| compound | symmetry | system | functional | remark | result |
|---|---|---|---|---|---|
| aluminum (111) surface, bare before adsorption, with 3.6 × 10¹⁴ Cl atoms/cm² adsorbed | - | 0.83 nm² cell | rev-vdW-DF2//r2SCAN+rVV10 | a rebuilt layer, which a real surface needn't reach; r2SCAN+rVV10 missed its lab check on level shifts | vacuum level relative to the Fermi level 5.09 eV; ΔWF vs. unmodified surface 0.85 eV |
| silicon (001) (clean, 2x1 reconstruction) | - | gain peak (mostly the Ge-H stretch of GeH bonded to three Si) in the infrared difference spectrum (after less before, reacting groups only, field normal to the surface, 20 cm-1 line width) of the step AsH3(g) → AsH2* + H* (at the two atoms of one dimer (bare Si and bare Ge)), 2.4 nm² cell | r2SCAN+rVV10 | not checked against measurements; this method's intensities are noisy on Si and Ge, and weak ones by twofold or more; the product may have lower forms | height-matched single-line IR intensity gained per simulation cell 20 km/mol |
| zinc-blende Ge0.5Si0.5 | - | interstitial ruthenium | DFT (r2SCAN) | - | dNN(Ru–Si) at q = 0 2.42 Å |
| Mo | Im-3m | freestanding 1.01-nm-diameter nanowire oriented along the [100] direction, 16 atoms per repeat | PBEsol on rescaled r2SCAN geometries | - | g(EF), electronic density of states per atom at the Fermi level 0.992 states/(eV atom) |
| gas-phase reaction Hf(CH3O)3Cp + HOSiH2OSiH2OH → Hf(OSiH2OSiH2OH)(CH3O)2Cp + CH3OH | - | path: direct proton transfer from the second OH; second reactant: a molecular model of a pair of neighbouring silanols; surface modeled: silica | transition-state theory with Eckart tunneling on PBE0-D3(BJ)//ωB97X-D3(BJ) | not checked against measurements; overstated, as the saddle lies below the reactants | log10(k∞/cm³ molecule⁻¹ s⁻¹) at 100 °C -12.2; log10(k∞/cm³ molecule⁻¹ s⁻¹) at 200 °C -13.5; log10(k∞/cm³ molecule⁻¹ s⁻¹) at 300 °C -14.4; log10(k∞/cm³ molecule⁻¹ s⁻¹) at 400 °C -14.9 |
| a-SiO2 slab with 4.1 surface OH per nm² | - | reaction [C11H19O2]* + HfCp(NMe2)3 → NMe2* + [C11H19O2]Hf(C5H5)(NMe2)2 (HfCp(NMe2)3 = (cyclopentadienyl)tris(dimethylamido)hafnium) at a full inhibitor layer of 2,2,6,6-tetramethyl-3,5-heptanedione (enol) (bound by Hthd + OH* → C11H19O2* + H2O; 1.4 per nm²), 1.45 nm² cell | ωB97M-V//r2SCAN+rVV10 | not checked against measurements; from a constrained structure, not a true saddle; one patch of a glass that a learned potential made; the reference layer relaxed to a lower form; the slab has a lower form | apparent barrier (transition state vs. separated reactants) 3.04 eV; reaction barrier from the adsorbed state 4.12 eV |
| In2O3 (amorphous) | - | In atom (bonded to 6 O; 3.30 Å from the defect) at an O vacancy (charge +2; the missing O was bonded to 4 In; nearest metals In at 2.5 Å, In at 2.6 Å, In at 2.6 Å, In at 2.8 Å and In at 3.3 Å) | DFT (r2SCAN) | such values missed their lab check, which had only other elements; a learned potential made the glass; the sign means little, as η is near 1 | nuclear quadrupole interaction constant C_Q(¹¹⁵In) -155 MHz; EFG asymmetry parameter η 0.92 |
| PdSi | Pnma | Pd on Si's site paired with one Si vacancy | RPBE | the same calculation in r2SCAN missed its lab check on diffusion in compounds; a lower path may exist | migration barrier along the a axis 1.02 eV; total activation enthalpy of diffusion along [100], ΔHf + ΔHm, at stoichiometry and 300 °C 3.52 eV; diffusion barrier along [100] with the lowest metastable state along the pathway as the energy zero 0.95 eV; Em along c 0.98 eV; Q∥c (formation plus migration), stoichiometric crystal at 300 °C 3.47 eV; migration barrier along the c axis relative to the lowest metastable state on the path 0.90 eV |
| amorphous indium-zinc oxide (1:1 In:Zn) | - | O atom (neighbours Zn at 2.05 Å (which has 4 O), In at 2.13 Å (5 O), In at 2.13 Å (5 O), In at 2.14 Å (6 O); 2.67 Å from the defect) at an O vacancy (charge 0; the missing O was bonded to 3 In and 1 Zn; nearest metals Zn at 1.9 Å, In at 2.1 Å, In at 2.2 Å, In at 2.7 Å and Zn at 3.3 Å), 1 eV broadening, energy scale calibrated to ZnO's measured peak | r2SCAN with half a core hole | not checked against measurements; a learned potential made the glass; the structure isn't a minimum in HSE06; it may ionize in a larger cell | O K-edge absorption intensity at the top of peak 1 of 4 (as a cross section) 0.59 Mb; σ_abs at O K-edge peak 2 of 4 1.13 Mb; absolute height of the 3rd of 4 oxygen K-edge absorption peaks 0.40 Mb; σ_peak (O K-edge, peak 4 of 4) 0.35 Mb |
| homogeneous gas reaction of RhCl(CO) with N2O yielding RhOCl(CO) and N2 by transfer of an oxygen atom | - | - | transition-state theory with Eckart tunneling on CCSD(T)//ωB97X-D3(BJ) | the same calculation in ωB97M-V missed its lab check on rates; its basis overbinds saddles with such heavy atoms, so the barrier is probably too low | log10(k∞/cm³ molecule⁻¹ s⁻¹) at 100 °C -25.0; log10(k∞/cm³ molecule⁻¹ s⁻¹) at 200 °C -22.3; log10(k∞/cm³ molecule⁻¹ s⁻¹) at 300 °C -20.6; log10(k∞/cm³ molecule⁻¹ s⁻¹) at 400 °C -19.3 |
| TaAs | I4_1md | suspended (001)-oriented film, 1.17 nm in thickness,, 8 atomic layers, unlike faces with the top one Ta-terminated | RPBE on rescaled r2SCAN geometries | a lower magnetic state may have been missed | largest local magnetic moment on any atom 0.73 μ_B; lowest signed atom-resolved magnetic moment (positive along the largest moment) -0.02 μ_B; Σμ_i over all atoms in the 8-atom cell 0.78 μ_B |
| aqueous cleavage of the Si-N bond of Si(NH2)2F-NHSiH3 (a cluster model of silicon nitride) by H2O2 (keeping its O-O bond) | - | 3 further explicit waters, etchant at 1 mol/L, associative path | LC-ωPBE-D3(BJ)/SMD//B3LYP-D4 | this method missed its lab check; the change with temperature is unreliable; probably overstates the barrier, as another protonated group would leave first; ωB97M-V's Si-N barriers are far below those from measured etch rates | per-bond log10 TST rate (rate in s⁻¹) for 1 M etchant at T = 80 °C 4.3 |